formula & space group & functional & remark & formation energy referenced to the Pmmn phases of LaSeCl and LaTeCl [meV atom⁻¹] \\
\hline
La$_4$Te$_3$SeCl$_4$ & Fmm2 & r2SCAN+D3(BJ) & doubtful: the cell and its end members may not have kept one structure & 12.48 \\